According to PBEsol on HSE06 geometries, an aluminum–oxygen divacancy in θ-Al2O3 (charge -2, spin 1/2, on the Al site with 4 O at a mean 1.77 Å and the O site with 3 Al at a mean 1.83 Å, about Cs symmetry, nucleus: Al with 5 O at 1.85 to 1.99 Å, with the most spin, mean of 2 alike) (remark: the isotropic part lacks core polarization) has an isotropic component of the aluminum-27 hyperfine interaction of 323 MHz and a ²⁷Al anisotropic hyperfine constant b (A∥ = a + 2b) of 17.7 MHz.

At the hybrid DFT (HSE06) level, a N monovacancy adjacent to a H interstitial in AlN (charge +1, spin 1/2, about C1 symmetry, nucleus: Al with 1 H at 1.79 Å and 3 N at 1.84 to 1.85 Å, 3.43 Å from the atom with the most spin) (remark: this charge is never the stable one; the isotropic part lacks core polarization) shows an isotropic component of the aluminum-27 hyperfine interaction of 30.1 MHz and a ²⁷Al anisotropic hyperfine constant b (A∥ = a + 2b) of 4.07 MHz.